{"formula": "Mg8Pt2Sn", "sg": "C2/m", "xc": "r2SCAN meta-GGA", "orbital-resolved DOS at EF for Pt 5d (eV⁻¹ per Pt atom)": 0.11, "orbital-resolved DOS at EF for Sn 5s (eV⁻¹ per Sn atom)": 0.037, "orbital-resolved DOS at EF for Sn 5p (eV⁻¹ per Sn atom)": 0.47}
{"formula": "YRhZnSi2", "sg": "I-4m2, #119", "xc": "r2SCAN meta-GGA", "400–700 nm absorption cross section per volume of a sphere in water in the small-particle limit [μm²/μm³]": 16, "700–1350 nm absorption cross section per volume of a sphere in water in the small-particle limit [μm²/μm³]": 6.5}
{"formula": "YRh5", "sg": "P6/mmm, #191", "xc": "r2SCAN meta-GGA", "unscreened intraband plasma energy [eV]": 5.49, "minimum principal-axis bare plasma energy ħω_p,min [eV]": 5.06, "position of the lowest plasmon resonance [eV]": 9.49, "localized surface plasmon resonance quality factor −ε1/ε2 at 633 nm": 0.63, "αs (opaque sample) [%]": 28, "luminous transmittance of a 10 nm thick film [%]": 19}
{"formula": "Ni5GeTe2", "sg": "I4/mmm, #139", "xc": "r2SCAN+rVV10", "net μ_spin (SOC) [μB per formula unit]": 0.00}
{"formula": "ordered HfGa0.5Al0.5", "sg": "Amm2, #38", "xc": "r2SCAN meta-GGA", "orbital-resolved DOS at EF for Hf 5d (eV⁻¹ per Hf atom)": 0.80, "orbital-resolved DOS at EF for Ga 4s (eV⁻¹ per Ga atom)": 0.016, "orbital-resolved DOS at EF for Ga 4p (eV⁻¹ per Ga atom)": 0.17, "orbital-resolved DOS at EF for Al 3p (eV⁻¹ per Al atom)": 0.16}
{"formula": "Al11S16", "sg": "P-4m2, #115", "xc": "r2SCAN meta-GGA", "interband contribution to ε2 at 0.5 eV": 3.6, "interband contribution to ε2 at 0.75 eV": 2.7, "interband contribution to ε2 at 1 eV": 0.56, "interband contribution to ε2 at 1.25 eV": 0.29, "interband contribution to ε2 at 1.5 eV": 0.34, "interband contribution to ε2 at 2 eV": 0.10}
{"formula": "LiGaSnSe4", "sg": "I-4", "xc": "r2SCAN+rVV10", "average Bader charge of Li [e]": 0.88, "average Bader charge of Ga [e]": 1.07, "average Bader charge of Sn [e]": 1.28, "average Bader charge of Se [e]": -0.81}
{"formula": "BaMo6Te3S3", "sg": "P-6, #174", "xc": "r2SCAN+rVV10", "colour parameter L*": 71, "CIE 1976 a* coordinate": -2, "colour coordinate b*": -1, "C*ab": 2}